Calculated properties

Calculations on a Mo-for-vanadium substitution (Mo_V) in cesium vanadium chloride CsVCl₆ in F-43m (1 of 4 replaced) with r2SCAN+SOC yield a M_tot per cell of 0.997 μB, a largest local spin magnetic moment μ_spin of 0.759 μB and a magnitude of the largest atomic orbital magnetic moment of 0.336 μB. With HSE06 hybrid DFT, we obtain for a Cu-for-Cr substitution (Cu_Cr) in chromium indium sulfide Cr₂InS₄ in I4₁/amd (1 of 8 replaced) a M_tot per cell of 22.58 μB and a largest local spin magnetic moment μ_spin of 3.336 μB. With r2SCAN+rVV10, we obtain for a Ge-for-O substitution (Ge_O) in 2H-BaNiO₃ (1 of 18 replaced) a M_tot per cell of 2 μB and a largest local spin magnetic moment μ_spin of 0.787 μB. Calculations on a Ga-for-Cd substitution (Ga_Cd) in cadmium chromium fluoride CdCrF₆ in R-3 (1 of 4 replaced) with DFT (PBEsol) yield a M_tot per cell of 9 μB and a largest local spin magnetic moment μ_spin of 1.931 μB. With vdW-DF-C09, we obtain for a Bi-for-Ti substitution (Bi_Ti) in ordered Zr₀.₇₅Ti₀.₂₅O₂ in P-43m (1 of 4 replaced) a M_tot per cell of 1 μB and a largest local spin magnetic moment μ_spin of 0.188 μB. With HSE06 hybrid DFT, we obtain for a neutral missing S atom (v_S) in nickel aluminum sulfide NiAlS₂ in I-42d (32-atom supercell) a M_tot per cell of 8 μB and a largest local spin magnetic moment μ_spin of 1.276 μB. With DFT (PBEsol), we obtain for a Te-for-vanadium substitution (Te_V) in strontium vanadium oxide Sr₃V₂O₈ in R-3m (1 of 4 replaced) (remark: doubtful) a M_tot per cell of 0.440 μB and a largest local spin magnetic moment μ_spin of 0.091 μB. Calculations on a Ga-for-Sn substitution (Ga_Sn) (site 1 of 2) in Sn₂PtS₃Se₃ in P3m1 (12.5% Ga-doped) with PBEsol+D3(BJ) (remark: doubtful: it relaxed to a cell whose proportions differ from the given one's by over 8%) yield a M_tot per cell of 0.499 μB and a largest local spin magnetic moment μ_spin of 0.034 μB.